DFT results

When an AlGaN2(11-20) slab (P3m1, #156) (7.9 Å thick film) is calculated with PET-OMAD-S+D3(BJ) (machine-learned potential), the surface energy is 2.53 J/m2.
When a sheet of WMoS2Te2 is calculated with r2SCAN, the lattice constant a is 3.366 Å, the lattice constant b is 5.833 Å and the height between the outermost atoms is 3.360 Å.
We ran r2SCAN on Ti12AgZn3 (P4/mmm, #123) and found that its lattice constant a is 4.015 Å and its lattice constant c is 16.13 Å.
We ran HSE06 on double perovskite Ba2LuSbO6 and found that its computed widest gap near the Fermi level is 5.406 eV and its computed gap between filled and empty levels is 5.406 eV.
We ran r2SCAN+D3(BJ) on a neutral vacancy on the S sublattice in Sc8CN3S3 (R-3m, #166) (30 atoms per supercell) and found that its density of states within about 0.4 eV of the Fermi level is 0.387 states/eV per atom.
When MgCdZn2Te4 (Pm, #6) is calculated with HSE06, the computed widest gap near the Fermi level is 1.957 eV and the computed gap between filled and empty levels is 1.957 eV.
When a neutral vacancy on the O sublattice in MnO2 (Fd-3m, #227) (oxygen-rich, 24 atoms/cell) is calculated with r2SCAN (remark: not the ground state), the formation energy is 4.00 eV.
When a neutral Ge vacancy in MgPtPdGe (F-43m) (32-atom cell) is calculated with v2-sregTM, the density of states within about 0.4 eV of the Fermi level is 0.453 states/eV per atom.
When Hf2TiVMo8 (P-4m2, #115) is calculated with PET-OMat-S (machine-learned potential), the elastic constant C44 is 67.98 GPa, the highest zone-centre vibration of the computed cell is 348.6 cm⁻¹, the energy of mixing from TiV3Mo8 and Hf3TiMo8 in the P-4m2 structure is -1.415 meV/atom, the Poisson's ratio (Hill average) is 0.369, the longitudinal speed of sound in a polycrystal is 5.306 km/s and the transverse speed of sound in a polycrystal is 2.417 km/s.
When the (110) surface of Mg2SeTe (I-42d) (4.4 Å film) is calculated with HISS, the ionization energy is 6.98 eV.
We ran optB86b-vdW on a Br dopant on an O site (site 1 of 2) in NiB2O4 (C2/c, #15) (with 3.12% bromine) (remark: not the ground state) and found that its net spin moment of the cell is 15 μB and its largest spin moment on one atom is 1.590 μB.
When the (010) surface of wolframite-type ScNbO4 (P2/c) (5.7 Å film) is calculated with mBEEF (remark: doubtful: it includes the strain energy of another functional's geometry), the surface energy is 0.73 J/m2.
We ran r2SCAN on a neutral vacancy on the Si sublattice (site 5 of 5) in GeSi5 (P2, #3) (germanium-rich, 48 atoms/cell) and found that its formation energy is 3.86 eV.
When NiCuZnAl (F-43m, #216) is calculated with PET-OMat-S (machine-learned potential), the formation energy is -0.31 eV/atom.
When Ir substituting for Se (site 2 of 2) in beta-SeO2 (Pmc21) (1 in 8) is calculated with LDA (remark: doubtful: it includes the strain energy of another functional's geometry), the substitution energy is 2.65 eV.
We ran r2SCAN on Zr2Cu2GeSiSb2 (P-4m2, #115) and found that its lattice constant a is 3.835 Å and its lattice constant c is 10.09 Å.
We ran PBEsol on a Ge dopant on an Al site (next to 2 Ir and 6 Rh) in IrRh5Al6 (C2/m, #12) (site fraction 1/18) and found that its substitution energy is 1.75 eV.
When Rh7Si (Pmm2) is calculated with r2SCAN, the volume is 13.6 Å³/atom.
When the (010) surface of Ca2VO4 (Pbam) (9.2 Å film) is calculated with TASK, the largest spin moment on one atom is 1.133 μB.
We ran optB88-vdW on S substituting for N (next to 1 Al, 1 Ge and 2 Mg) in MgAl2GeN4 (Pm) (1 in 16) and found that its net spin moment of the cell is 0.925 μB and its largest spin moment on one atom is 0.194 μB.
We ran PET-OMat-S (machine-learned potential) on PdCu2Sn2 (P-6m2, #187) and found that its shear modulus (Hill average) is 28.16 GPa, its Young's modulus (Hill average) is 76.98 GPa, its elastic constant C11 is 142.2 GPa, its elastic constant C12 is 99.81 GPa, its elastic constant C13 is 49.06 GPa and its elastic constant C33 is 188.4 GPa.
When a sheet of ThNAt (P4/nmm) (1 layer) is calculated with r2SCAN+D3(BJ), the ionization energy is 5.88 eV.
We ran PBEsol+SOC on Co3Cu (P4/mmm, #123) and found that its net magnetic moment is 1.19 μB/atom.
We ran vdW-DF-C09 on a Rh dopant on a Ru site in Ba3Ru2ZnO9 (P-3m1, #164) (site fraction 1/4) and found that its density of states within about 0.4 eV of the Fermi level is 0.630 states/eV per atom.
We ran HSE06+D3 on a sheet of CdSn2I6 (C2/m, #12) (2-layer stack) and found that its mean distance to the nearest neighbour is 3.075 Å, its height between the outermost atoms is 10.98 Å and its mean spacing of the layers is 7.208 Å.
We ran HSE06 on Cr16Si2Al9 (Fmm2) (far pair) (remark: doubtful: it includes the strain energy of another functional's geometry) and found that its interaction energy of the pair (negative for attraction) is 0.104 eV.
We ran PBEsol on Cd substituting for Zr in rock-salt ZrC (Fm-3m) (12.5% Cd) and found that its density of states within about 0.4 eV of the Fermi level is 0.303 states/eV per atom.
We ran HSE06 on NaSeAsS (Cc, #9) and found that its lattice constant a is 13.17 Å, its lattice constant b is 5.816 Å and its lattice constant c is 5.766 Å.
We ran HSEsol on a Ta2Nb9(001) slab (C2/m, #12) (6.2 Å thick film) and found that its computed band gap is 0.00 eV.
We ran r2SCAN+D3(BJ) on TiSn3S4Se4 (Pm) and found that its lattice constant a is 6.416 Å, its lattice constant b is 3.677 Å and its lattice constant c is 12.08 Å.
When a TiCo3(100) slab (I4/mmm, #139) (5.3 Å thick film) is calculated with r2SCAN (remark: doubtful), the net magnetic moment is 0.94 μB/atom.
When the (100) surface of In3SbTe2 (Immm) (4.3 Å film) is calculated with r2SCAN+SOC (remark: doubtful: it includes the strain energy of another functional's geometry), the surface energy is 0.31 J/m2.